Simulation summary

1. TaNbW6S12Se4 [Imm2]: SevenNet-0 (machine-learned potential) (remark: doubtful: it includes the strain energy of another functional's geometry) energy of mixing from NbW3S6Se2 and TaW3S6Se2 in the P-6m2 structure -0.346 meV/atom